First-principles data

GGA-PBEsol predicts that AcAlSi2 (space group P-3m1) has a phonon-limited resistivity at 300 K of 25.9 μΩ cm.